Simulation summary

With transition-state theory on rev-vdW-DF2//r2SCAN+rVV10, we obtain for the reaction O-H* + MoCp2H2 → O-MoH(C5H5)2* + H2 (MoCp2H2 = bis(cyclopentadienyl)dihydridomolybdenum) at a full inhibitor layer of bis(dimethylamino)dimethylsilane (bound by SiMe2(NMe2)2 + H* → SiC4H12N* + C2H7N; 2.1 per nm²) on amorphous SiO2 surface bearing 4.1 OH groups per nm² (1.45 nm² slab cell, gas phase at 10 Pa) (remark: not checked against measurements; a spectator ligand has slipped on or left its metal; an unconfirmed saddle; one patch of a glass that a learned potential made; the separated products may be too high; the slab has a lower form; with estimated vibrations) a log10 of the net rate per site in s⁻¹, ignoring competing reactions (150 °C) of -28.3, a log10 of the net rate per site in s⁻¹, ignoring competing reactions (250 °C) of -23.0 and a log10 of the net rate per site in s⁻¹, ignoring competing reactions (350 °C) of -19.3.